DFT results

Crystal  System  Method  Remark  ¹¹⁵In quadrupolar coupling constant C_Q [MHz]
low-density amorphous InGaZnO4 (4.75 g/cm³)  In atom (bonded to 5 O; 3.88 Å from the defect) at an O vacancy holding one H (charge +1; as H on metal; the missing O was bonded to 2 In, 1 Ga and 1 Zn; nearest metals Zn at 2.1 Å, Ga at 2.2 Å, In at 2.6 Å, In at 2.7 Å and Ga at 3.3 Å)  HSE06 on r2SCAN geometries  such values missed their lab check, which had only other elements; a learned potential made the glass; the sign means little, as η is near 1  -197